DFT results

According to r2SCAN+rVV10, Ta2VWN4 (P3m1) (-1.2% biaxial strain in the (0001) plane) has a calculated electronic band gap of 0.00 eV.

According to HSE06, WTiSn2Se8 (C2/m) (+1% biaxial strain in the (001) plane) has a calculated electronic band gap of 0.00 eV.

According to PBEsol, iridium dioxide (Pa-3) (-1.5% biaxial strain in the (001) plane) has a calculated electronic band gap of 0.00 eV. In the lab, unstrained IrO2 (rutile, P42/mnm) shows a band gap of 0 eV (metallic, no gap).

According to r2SCAN, PtS (P42/m) (+0.75% shear strain between [100] and [001]) has a calculated electronic band gap of 0.39 eV. In the lab, unstrained PtS (P42/mmc) shows an optical gap of 0.8 eV (300 K, direct).

At the LDA level, wurtzite zinc polonide (+3% biaxial strain in the (0001) plane, other dimensions held) shows a calculated electronic band gap of 0.00 eV.

At the PBEsol+DMFT level, trirutile nickel tantalate shows a calculated electronic band gap of 3.50 eV.

At the N12 level, CdBe3S3Te (R3m) shows a calculated electronic band gap of 1.48 eV.

At the vdW-DF-cx level, Pb2CaB6O12 (R-3) shows a calculated electronic band gap of 4.43 eV.

At the r2SCANh level, Sc5C3N (P63mc) shows a calculated electronic band gap of 0.70 eV.

At the rMS-RPBEl level, Au2AgSn4 (R-3m) (at 3 GPa) shows a calculated electronic band gap of 0.00 eV.

At the LDA level, C10H20MgO12 (P-1) (at 1.5 GPa) shows a calculated electronic band gap of 2.96 eV.

At the r2SCANh level, Cu3AgCd2Si2Se8 (C2) shows a calculated electronic band gap of 1.36 eV.

According to HSE06+D3, C4Cl3CoO4Ge (R3) (on the lattice of C4Cl3CoO4Sn) has a calculated electronic band gap of 4.67 eV.

At the HSE06+D3 level, C6H12N2O4 (P-1) (at 4 GPa) shows a calculated electronic band gap of 4.71 eV.

According to PBEsol, PdAuBi2 (P-3m1) (at 2 GPa) has a calculated electronic band gap of 0.00 eV.

At the r2SCAN level, AgPtCuAl5 (P4mm) (-1.5% uniaxial strain along [001]) shows a calculated electronic band gap of 0.00 eV.